First-principles data

Compound  Symmetry  System  Method  Remark  Result
amorphous In-Ga-Zn oxide (In:Ga:Zn = 3:1:1)  -  O atom (bonded to 2 In, 1 Ga and 2 Zn; 3.61 Å from the defect) at interstitial H (charge +1; as a hydroxyl; nearest metals In at 2.4 Å, Zn at 2.5 Å, Zn at 2.6 Å, In at 2.6 Å and In at 2.6 Å)  r2SCAN  such values missed their lab check; a learned potential made the glass  ¹⁷O quadrupolar coupling constant C_Q -1.69 MHz; quadrupole asymmetry parameter η 0.79
HZO  Pc, monoclinic  Ta_{Hf}–Y_{Zr} pair, polar orthorhombic phase, Hf and Zr in alternate (001) planes, charge +1, spin 1/2, about C1 symmetry, nucleus: Y with 8 O at 2.19 to 3.02 Å, part of the defect, 2.38 Å from the atom with the most spin  HSE06  a lower, rearranged state exists  spin density integrated over the atom's Voronoi cell -0.002 electrons; d-projected spin magnetization within the atom's PAW sphere -0.003 electrons
the reaction Co(tmeda)Cl2* → Co(tmeda)Cl* + Cl* on Si-terminated CoSi2(111) precovered with 5.4 CH3 per nm²  -  1.49 nm² cell, tmeda: tetramethylethylenediamine  optB88-vdW//rev-vdW-DF2  the same calculation in rev-vdW-DF2 missed its lab check on clean surfaces' barriers; the surface itself rearranges; the barrier may be too low, as DFT didn't follow the whole path; any barrier to entering the layer is left out  transition-state energy relative to the gas-phase reactant -2.22 eV
h-boron nitride  -  Mg_{B} defect, net magnetization 2 μB (q = +1), 1 μB (q = 0)  HISS  it has rearranged away from the named sites; such values missed their lab check  FWHM at 0 K of the luminescence from electron capture by a centre of charge +1 0.57 eV
interstitial Zr in amorphous HfO₂  -  charge state 0, averaged over the lowest-energy site in each cell  DD-PBE0 on r2SCAN geometries  not checked against measurements; a learned potential made the glass; charge or spin leaves the guest in some cells; the glass settled further in some cells  E_sol (ref. free Zr atom) -4.44 eV
reactant complex of the gas-phase protolysis Rh(acac)(cod) + CH3CH(CH3)OH → Rh(CH3CH(CH3)O)(cod) + Hacac  -  singlet; Hacac: acetylacetone (enol), acac: acetylacetonate, cod: 1,5-cyclooctadiene  r2SCAN-D4//ωB97X-D3(BJ)  not checked against measurements  ΔH_298 with respect to the isolated reactants -33.9 kJ/mol
Cl-covered monoclinic HfO₂(1̄11), 9.2 Cl atoms/nm²  -  ligand transfer Cl* + Ga(CH3)3 → CH3* + GaCl(CH3)2, which hands CH3 to a top Hf atom (originally bonded to 4 O and 3 Cl), 1.31 nm² surface cell  HSE06-D3(BJ)//r2SCAN+rVV10  not checked against measurements; a far lower form of the product probably exists; includes the strain of a crowded layer  reaction energy from the separated reactants to the separated products 0.54 eV; final-state energy before desorption, relative to the separated reactants -0.25 eV; reaction energy of the product desorption step 0.79 eV
a-In–Ga–Zn–O with cation ratio In:Ga:Zn = 2:1:3  -  In atom (bonded to 5 O; 3.96 Å from the defect) at an O vacancy holding one H (charge +1; as H on metal; the missing O was bonded to 2 In, 1 Ga and 1 Zn; nearest metals Ga at 1.7 Å, In at 2.2 Å, In at 2.5 Å, Zn at 2.5 Å and Ga at 3.2 Å)  r2SCAN  not checked against measurements; a learned potential made the glass; without the cell's charged background, about 0.2 eV higher per unit of positive charge; with the core hole its sign may differ  ΔEB(In 1s, initial state) with respect to the pristine-film In average 0.14 eV; In 1s binding energy shift in the initial-state approximation, relative to the same atom without the defect 0.10 eV
bare RuAl(110) surface  -  ordered monolayer of the thiol C11H24OS (R-SH → RS* + ½ H2, R = 11-hydroxyundecyl), areal density 3.19 nm⁻², 2-molecule supercell  optB88-vdW on rev-vdW-DF2 geometries  this kind of calculation missed its lab check; r2SCAN+rVV10's magnetism here may be an artefact; such changes were mostly too negative; noisy by about 0.05 eV  work function change upon coating -1.10 eV
rock-salt magnesium oxide  -  V_{O}-mediated S_{O} diffusion, path: the lowest for long-range travel, charge 0  r2SCAN  a rival form or path lies close; not checked against measurements  lowest principal value of the elastic dipole difference, saddle point minus orientation-averaged ground state (positive = expansive) 0.1 eV; ΔP2 (ΔP1 ≤ ΔP2 ≤ ΔP3), principal values of the saddle-point elastic dipole minus the orientation-averaged ground-state dipole, positive = expansive 3.5 eV; largest principal value of the saddle-point elastic dipole tensor relative to the orientationally averaged ground-state dipole tensor (positive for lattice expansion) 22.3 eV
α-AlF₃(011̄2) at its fivefold-coordinated site  -  ligand transfer F* + AlCl(CH3)2 → Cl* + AlF(CH3)2, which hands Cl to a top Al atom (originally bonded to 5 F; already with 1 Cl in place of as many F), 1.92 nm² surface cell  rev-vdW-DF2//r2SCAN+rVV10  r2SCAN+rVV10 missed its lab check on barriers; a lower path may exist; other bonds change too; the products lie above the transition state; the saddle covers only part of the step; the saddle may be that of another motion  ETS − EIS 0.14 eV; transition state energy with respect to the separated reactants -0.99 eV
clausthalite (lead selenide)  -  Sn_{Se} defect  HSE06  -  nearest-neighbour Sn–Se distance, charge state +4 2.69 Å; off-center distance of the Sn dopant, charge state +4 2.17 Å
antiparallel bilayer of CdI2-type ZnBr2 on SnSe2 sliding from AbC AcB to AbC BaC stacking  -  atomic planes listed from the bottom, A/B/C for anions, layers strained to share one in-plane unit cell  LDA  not checked against measurements  in-plane lattice constant 3.721 Å; change in the potential step ΔV = V(vacuum above) − V(vacuum below) -32.3 mV; out-of-plane 2D switchable polarisation (magnitude of ΔPz/2) 0.143 pC/m; sliding energy barrier per unit cell out of AbC AcB stacking 15.63 meV per unit cell; area-normalized sliding barrier from AbC AcB stacking 1.303 meV/Å^2; sliding energy barrier per unit cell out of AbC BaC stacking 11.81 meV per unit cell
[Y(C₂H₄NO₂)(OH)(H₂O)₅]+ (solvent: water)  -  dodecahedral, singlet, ligand bound by 1 amine N and 1 carboxyl O; ligand, in any protonation state: glycinate  B3LYP-D4/C-PCM with no outer waters  -  O-H bond distance (most positive H) 0.970 Å; zero-point vibrational energy 526.5 kJ/mol; yttrium coordination number (CN) 8
β-silicon carbide  -  Rh_{Si} defect, net magnetization 1 μB (q = 0), 2 μB (q = -1)  DD-r2SCAN  such values missed their lab check  vertical optical ionization energy, electron to the conduction band, initial charge state -1 0.57 eV; vertical optical emission energy, defect to valence band, charge -1 before capture 2.03 eV
second intermediate in the aqueous cleavage of the Ge-Si bond of Ge(OH)2-Si on an edge of a ten-atom cage cut from silicon and capped with H, as on a (100) face, with Si elsewhere (a cluster model of SiGe) by OH⁻  -  3 further explicit waters, etchant at 1 mol/L, associative path; at this point: with the bond broken and a new group on the center  B3LYP-D4/C-PCM  -  length of the Ge–Si bond to the leaving group 4.311 Å
AlH2(acac) adsorbed on Al/Cu-terminated θ-CuAl2(101)  -  acac: acetylacetonate  optB88-vdW//rev-vdW-DF2  the same calculation in rev-vdW-DF2 missed its lab check  ΔE_ads (negative for stable adsorption) -1.64 eV; reaction energy to form it from solid aluminum and gaseous CH₄, H₂O and H₂ 2.25 eV
CH2CHCCCHCHC adsorbed on Ir(100)  -  -  rev-vdW-DF2  this method missed its lab check  energy of formation from CH₄(g) and H₂(g) 5.42 eV
interstitial Be in amorphous W₂C  -  geometry-optimized from the largest cavities, site average  r2SCAN  this method missed its lab check; a learned potential made the glass; the glass settled further at some sites; single hops understate the barrier to diffusion  min Em (single hop) 1.48 eV; solution energy at the easiest hop's saddle against bulk Be 1.19 eV
Fe_5 cluster on a 1T-HfS₂ monolayer  -  lowest-energy isomer identified, without surface reaction  PBEsol  the same calculation in r2SCAN+rVV10 missed its lab check; rests on an intact structure that is metastable against reacting with the surface; a cluster reacted with the surface in this method; the flat form isn't level  fragmentation energy into adsorbed clusters of 3 and 2 atoms -0.06 eV
amorphous Ga-Zn oxide (Ga:Zn = 5:1)  -  Ga atom (neighbours O at 1.83, 1.85 and 1.90 Å; H at 1.56 Å; nearest metal Ga at 2.94 Å; 1.56 Å from the defect) at an O vacancy holding one H (charge +1; as H on metal; the missing O was bonded to 2 Ga and 1 Zn; nearest metals Ga at 1.7 Å, Zn at 2.0 Å, Ga at 2.5 Å, Ga at 2.8 Å and Ga at 3.2 Å)  r2SCAN ΔSCF  not checked against measurements; a learned potential made the glass; without the cell's charged background, about 0.2 eV higher per unit of positive charge  EB(Ga 2p) − ⟨EB(Ga 2p, defect-free film)⟩ 0.04 eV
bare (0001)-oriented ruthenium surface  -  C atom (bonded to 3 H and C; one of 4 alike) of intact adsorbed SiH2(NEt2)2, surface coverage 0.63 nm⁻²  r2SCAN ΔSCF on r2SCAN+rVV10 geometries  not checked against measurements; at best metastable, as a reacted form is lower  core-level C 1s binding-energy shift (relative to C bonded to 3 H and C in gaseous SiH2(NEt2)2, after adding the adsorbate-free surface's work function) -0.97 eV; initial-state part of the C 1s shift (relative to C bonded to 3 H and C in gaseous SiH2(NEt2)2, after adding the adsorbate-free surface's work function) 1.26 eV; final-state (screening) part of the C 1s shift (relative to C bonded to 3 H and C in gaseous SiH2(NEt2)2, after adding the adsorbate-free surface's work function) -2.23 eV
Si(CH₃)₃(OCH₃) + CH₃OH → Si(CH₃)₂(OCH₃)₂ + CH₄ (gas-phase protonolysis)  -  -  transition-state theory with Eckart tunneling on ωB97M-V//ωB97X-D3(BJ)  this method missed its lab check on rates  log10 of the per-collision reaction probability at 100 °C in the high-pressure limit -28.4; log10 of the per-collision reaction probability at 200 °C in the high-pressure limit -23.7; log10 of the per-collision reaction probability at 300 °C in the high-pressure limit -20.6; log10 of the per-collision reaction probability at 400 °C in the high-pressure limit -18.3
clean (110)-oriented InAs surface  -  reaction Te(C2H5)2(g) → TeC2H5* + C2H5* (dissociative adsorption; TeC2H5 goes to the In atom and C2H5 to the As atom) at two bonded surface atoms (bare In and bare As), 1.57 nm² surface cell  r2SCAN+rVV10  -  TS distance between the Te and In atoms that become bonded 2.92 Å; TS distance between the C and As atoms that become bonded 2.65 Å; transition-state interatomic distance of the Te–C bond broken in the reaction 2.99 Å; lower bound on the TS imaginary frequency 283 cm^-1
w-aluminum nitride  -  Au_{Al} defect, charge -1, spin 1/2, about C3v symmetry, nucleus: N with 3 Al at 1.81 to 1.84 Å and 1 Au at 2.20 Å, 2.2 Å from the atom with the most spin, mean of 3 alike  HSE06  -  spin-up minus spin-down p occupation in the atom's PAW sphere 0.040 electrons
cubic MgZn₃Se₄  P4̄3m, cubic  Feᵢ defect, ordered alloy  r2SCAN  a lower state may be missing  on-site magnetic moment of Fe in the +1 charge state, integrated over the PAW sphere 2.85 Bohr magnetons; on-site magnetic moment of Fe in the 0 charge state, integrated over the PAW sphere 2.32 Bohr magnetons
Ti at the Σ17 (530)[001] symmetric tilt grain boundary in bcc Mo  -  substituting for Mo, 1.15 solute atoms per nm²  LAK + Landauer transport  the same calculation in r2SCAN missed its lab check on pure metals' clean boundaries; the solute hardly binds there; the solute's site lies off the boundary plane; may not be converged  RA_doped − RA_clean 0.065 fΩ m²; specific resistance 1.00 fΩ m²; average reflection probability R 53.6 %; Landauer conductance per unit area 0.5354 ×10¹⁵ S/m²
a-C:H with 36 at.% H (modeled as C₉₆H₅₄)  -  reaction C=C + HBr → C(Br)-CH of one molecule with one C=C bond, at one 1.34 Å bond picked as typical, with the attacked C bonded to 1 H and 2 C, and the double bond's other C to 3 C at angles of 113° and 127° to the bond  rev-vdW-DF2 on r2SCAN+rVV10 geometries  the same calculation in r2SCAN+rVV10 missed its lab check on reaction energies; the glass is a bond-switching model  reaction energy ΔE referenced to the isolated molecule and the bare glass, negative if favorable 0.56 eV
AbC BcA parallel bilayer, CdI₂-type ZnBr₂ on SnS₂  -  atomic planes listed from the bottom, A/B/C for anions, layers strained to share one in-plane unit cell  HSE06-D3(BJ) on r2SCAN+rVV10 geometries  not checked against measurements  Δφ (electrostatic potential in vacuum, above minus below) 65.9 mV
3C-SiC (F-43m) with O on 6.25% of the Si sites (3.0×10²¹ cm⁻³)  -  periodic array of neutral dopants, at the undoped r2SCAN lattice, site symmetry mm2, no spin-orbit coupling  r2SCAN  not checked against measurements; one dopant per cell can't show mixed charge states  number of free carriers per dopant atom in the host bands 0.00
gaseous ZnCl(StBu)  -  name: (tert-butanethiolato)chlorozinc  binary-encounter-Bethe (BEB) theory on G0W0 levels//ωB97X-D3(BJ)  this method missed its lab check  peak value of the total electron ionisation cross-section Q_ion 21.4 Å²
amorphous InGaZnO4 with 6.9 OH per nm²  -  C atom (in C5H8InO3; bonded to O and 2 C; one of 2 alike) of the adsorbed product of the step O-In(acac)2* + H2O → O-In(OH)(acac)* + Hacac (earlier: In(acac)3 binds at O-H and loses acac as Hacac), coverage 0.86 per nm²  r2SCAN+rVV10  one small patch, and a learned potential made the glass; the surface is metastable, as it has a lower form; the product may have lower forms  height h above the top non-H atom of the adsorbate-free slab 1.5 Å